Co3F8 (space group C2/m), start: HSE06
functional: G₀W₀@HSE06
band gap by G0W0 from HSE06: 3.79 eV
least direct gap within one spin by G0W0 from HSE06: 5.13 eV
splitting of the conduction edge between the spins by G0W0 from HSE06: 3.46 eV
splitting of the valence edge between the spins by G0W0 from HSE06: 1.31 eV

cobalt(II) fluoride (CoF2) (space group I-42d), start: HSE06
functional: G₀W₀@HSE06
band gap by G0W0 from HSE06: 7.26 eV
least direct gap within one spin by G0W0 from HSE06: 7.27 eV
splitting of the conduction edge between the spins by G0W0 from HSE06: 0.00 eV
splitting of the valence edge between the spins by G0W0 from HSE06: 0.00 eV

CdCrF4 (space group P2_1/c), start: HSE06
functional: G₀W₀@HSE06
band gap by G0W0 from HSE06: 3.97 eV
least direct gap within one spin by G0W0 from HSE06: 3.97 eV
splitting of the conduction edge between the spins by G0W0 from HSE06: 0.09 eV
splitting of the valence edge between the spins by G0W0 from HSE06: 4.63 eV

ilmenite-type manganese metagermanate (space group R-3), start: HSE06
functional: G₀W₀@HSE06
band gap by G0W0 from HSE06: 4.70 eV
least direct gap within one spin by G0W0 from HSE06: 4.81 eV
splitting of the conduction edge between the spins by G0W0 from HSE06: 0.00 eV
splitting of the valence edge between the spins by G0W0 from HSE06: 0.00 eV

AgCrF3 (space group C2/c), start: HSE06
functional: G₀W₀@HSE06
band gap by G0W0 from HSE06: 2.19 eV
least direct gap within one spin by G0W0 from HSE06: 2.34 eV
splitting of the conduction edge between the spins by G0W0 from HSE06: 0.00 eV
splitting of the valence edge between the spins by G0W0 from HSE06: 0.00 eV

fluorite-type manganese(II) fluoride, start: HSE06
functional: G₀W₀@HSE06
band gap by G0W0 from HSE06: 7.51 eV
least direct gap within one spin by G0W0 from HSE06: 7.53 eV
splitting of the conduction edge between the spins by G0W0 from HSE06: 0.00 eV
splitting of the valence edge between the spins by G0W0 from HSE06: 0.00 eV
experiment: MnF2 (rutile, P42/mnm): band gap 9.0 eV

lanthanum cobalt manganite (La2CoMnO6) (space group R-3), start: HSE06
functional: G₀W₀@HSE06
band gap by G0W0 from HSE06: 2.60 eV
least direct gap within one spin by G0W0 from HSE06: 3.39 eV
splitting of the conduction edge between the spins by G0W0 from HSE06: 0.47 eV
splitting of the valence edge between the spins by G0W0 from HSE06: 0.32 eV

rock-salt MnO (space group Fm-3m), start: HSE06
functional: G₀W₀@HSE06
band gap by G0W0 from HSE06: 3.72 eV
least direct gap within one spin by G0W0 from HSE06: 4.32 eV
splitting of the conduction edge between the spins by G0W0 from HSE06: 0.00 eV
splitting of the valence edge between the spins by G0W0 from HSE06: 0.00 eV
experiment: band gap 3.7 eV

ZnMnO2 (space group I-42d), start: HSE06
functional: G₀W₀@HSE06
band gap by G0W0 from HSE06: 2.96 eV
least direct gap within one spin by G0W0 from HSE06: 2.98 eV
splitting of the conduction edge between the spins by G0W0 from HSE06: 0.00 eV
splitting of the valence edge between the spins by G0W0 from HSE06: 0.00 eV

perovskite KNiF3 (space group Pm-3m), start: HSE06
functional: G₀W₀@HSE06
band gap by G0W0 from HSE06: 8.85 eV
least direct gap within one spin by G0W0 from HSE06: 8.87 eV
splitting of the conduction edge between the spins by G0W0 from HSE06: 0.00 eV
splitting of the valence edge between the spins by G0W0 from HSE06: 0.00 eV
experiment: band gap 6.2 eV (cubic perovskite, approximate value)

Zn2FeO3 (space group Cmc2_1), start: HSE06
functional: G₀W₀@HSE06
band gap by G0W0 from HSE06: 1.32 eV
least direct gap within one spin by G0W0 from HSE06: 1.40 eV
splitting of the conduction edge between the spins by G0W0 from HSE06: 0.00 eV
splitting of the valence edge between the spins by G0W0 from HSE06: 0.00 eV

vanadium monoxide (VO) (space group Pmmn), start: HSE06
functional: G₀W₀@HSE06
band gap by G0W0 from HSE06: 3.29 eV
least direct gap within one spin by G0W0 from HSE06: 3.70 eV
splitting of the conduction edge between the spins by G0W0 from HSE06: 0.00 eV
splitting of the valence edge between the spins by G0W0 from HSE06: 0.00 eV